DFT results

Formula  Symmetry  Theory  Remark  Lowest optical phonon at the zone centre (negative if imaginary) [cm⁻¹]
Hf6ZrTiAs2  P4/mmm  SevenNet-l3i5 (machine-learned potential)  -  -87.45
WPtNi6  P4/mmm  PBEsol  -  105.7
Al2GaP2As  I4mm  MACE-MPA-0 (machine-learned potential)  -  59.95
trimanganese silicide (Mn3Si)  Pm-3n  HISS  doubtful  72.76